Simulation summary

Calculations on a neutral missing Ru atom in AlPtRuMo$_{5}$ in Pmm2, no. 25 (32-atom supercell) with HSE06 hybrid DFT yield a density of states N(E) averaged over approximately E$_{F}$ ± 0.4 eV of 0.473 states/eV per atom. Calculations on a neutral missing Ca atom in ordered Sr$_{0.5}$Ca$_{0.5}$ZnSi in P-3m1, no. 164 (24-atom supercell) with HSE06 hybrid DFT yield a density of states N(E) averaged over approximately E$_{F}$ ± 0.4 eV of 0.315 states/eV per atom. With HSE12s, we obtain for Y8P3Se4S in R-3m a density of states N(E) averaged over approximately E$_{F}$ ± 0.4 eV of 0.301 states/eV per atom. With r2SCAN+rVV10, we obtain for a neutral missing P atom in CoPTe in Pmn2$_{1}$, no. 31 (24-atom supercell) a density of states N(E) averaged over approximately E$_{F}$ ± 0.4 eV of 0.308 states/eV per atom. With r2SCAN meta-GGA, we obtain for InPdHf in P31m, no. 157 a density of states N(E) averaged over approximately E$_{F}$ ± 0.4 eV of 0.431 states/eV per atom. Calculations on a Sc-for-Zr substitution in SnZnAgZr in Pmmm, no. 47 (1/8 substitution) with HSE06 hybrid DFT yield a density of states N(E) averaged over approximately E$_{F}$ ± 0.4 eV of 0.288 states/eV per atom. Calculations on a Si-for-Al substitution (next to 1 Ni and 7 Ru) in Al$_{7}$NiRu$_{6}$ in R-3, no. 148 (1/14 substitution) with HSE06 hybrid DFT yield a density of states N(E) averaged over approximately E$_{F}$ ± 0.4 eV of 0.323 states/eV per atom. With DFT (PBEsol), we obtain for a neutral Pt-on-Ge antisite (site 1 of 4) in ordered PtNiGe$_{1.25}$Si$_{0.75}$ in Cm, no. 8 (32-atom supercell) a density of states N(E) averaged over approximately E$_{F}$ ± 0.4 eV of 0.351 states/eV per atom.